Calculated properties

We ran HSEsol on the (010) surface of Nb5Ru6Pd (Immm) (10.1 Å film) and found that its density of states within about 0.2 eV of the Fermi level is 0.412 states/eV per atom.
We ran PBEsol on AlB2-type HfB2 (P6/mmm) and found that its density of states within about 0.2 eV of the Fermi level is 0.103 states/eV per atom.
We ran HSE06 on ZrNiSi (I4/mmm) and found that its density of states within about 0.2 eV of the Fermi level is 0.436 states/eV per atom.
When a film with its surfaces parallel to the (100) planes of Zn6Ir3Mg2 (~9 Å thick, indexed on the ordered crystal's axes, outermost Mg replaced by Ca) is calculated with BEEF-vdW, the density of states within about 0.2 eV of the Fermi level is 0.544 states/eV per atom.
We ran PBEsol on AgZr2Sc6 (P-62m, hexagonal) and found that its density of states within about 0.2 eV of the Fermi level is 1.174 states/eV per atom, its shear modulus (Hill average) is 34.15 GPa, its Young's modulus (Hill average) is 88.44 GPa, its elastic constant C11 is 119.3 GPa, its elastic constant C12 is 53.68 GPa and its elastic constant C13 is 45.79 GPa.
We ran HSE06 on the (001) Ga2Au8Mg surface (C2/m, monoclinic) (12.4 Å thick film) and found that its density of states within about 0.2 eV of the Fermi level is 0.251 states/eV per atom.
When the (100) AuMg2BaSi surface (I4mm, tetragonal) (4.5 Å thick film) is calculated with rMS-RPBEl (remark: doubtful), the density of states within about 0.2 eV of the Fermi level is 0.642 states/eV per atom.
When the (110) surface of Sr2AgGa (P4/mmm) (8.1 Å film) is calculated with PBEsol (remark: doubtful), the density of states within about 0.2 eV of the Fermi level is 0.844 states/eV per atom.
We ran PBEsol on the (110) surface of Ca5PdAu4 (P4/mmm) (5.0 Å film) and found that its density of states within about 0.2 eV of the Fermi level is 0.623 states/eV per atom.
We ran r2SCAN on the (0001) surface of Ni3S2 (R32) (4.7 Å film) and found that its density of states within about 0.2 eV of the Fermi level is 1.161 states/eV per atom.
We ran HSE06 on a film with its surfaces parallel to the (11-20) planes of CuPtNb (≈9 Å thick, Cu → Ni substitution at the outermost Cu sites) and found that its density of states within about 0.2 eV of the Fermi level is 0.666 states/eV per atom.
We ran HSE06 on RuW4V5 (P4/mmm, tetragonal) and found that its density of states within about 0.2 eV of the Fermi level is 0.451 states/eV per atom.